DFT results

Task: estimate the DFT-r2SCAN result for Am$_{2}$CeN$_{3}$ [Immm, No. 71].
Answer: magnitude of the Ce spin magnetic moment with spin-orbit coupling 0.49 μ_B, magnitude of the Am spin magnetic moment with spin-orbit coupling 5.45 μ_B, magnitude of the N spin magnetic moment with spin-orbit coupling 0.21 μ_B and total spin magnetic moment with spin-orbit coupling 12.60 μB per formula unit

Q: What does DFT-r2SCAN give for NiErGe$_{2}$ [Cmcm, No. 63]?
A: The ε″ (interband, 0.5 eV) is 46, the ε″ (interband, 0.75 eV) is 35, the ε″ (interband, 1 eV) is 24, the ε″ (interband, 1.25 eV) is 21, the ε″ (interband, 1.5 eV) is 18 and the ε″ (interband, 2 eV) is 16.

Q: What does DFT-r2SCAN give for MgPdZn2 [Pmmn]?
A: The reflectance at a wavelength of 450 nm is 53 %, the reflectance at a wavelength of 550 nm is 64 %, the reflectance at a wavelength of 633 nm is 77 % and the reflectance at a wavelength of 650 nm is 78 %.

Task: estimate the DFT-r2SCAN result for SnRh$_{5}$Fe$_{2}$ [Pbam, No. 55].
Answer: nearest-neighbour bond length d(Fe–Rh) 2.57 Å, nearest-neighbour bond length d(Rh–Sn) 2.62 Å and d$_{NN}$(Rh–Rh) 2.67 Å

Q: What does r2SCAN+rVV10 give for K4P2S6 [P21/c]?
A: The nearest-neighbour bond length d(P–S) is 2.01 Å and the nearest-neighbour bond length d(K–S) is 3.12 Å.

Q: What does DFT-r2SCAN give for Cu2SnS2 [Pm]?
A: The 46 component of the elastic stiffness tensor in Voigt notation is -3.2 GPa.

Task: estimate the r2SCAN+rVV10 result for monoclinic CeCd2I8 [C2/m, No. 12].
Answer: formation energy from the elements -0.89 eV per atom

Task: estimate the r2SCAN+rVV10 result for ScTe$_{2}$ [Immm, No. 71].
Answer: bulk elastic modulus 55 GPa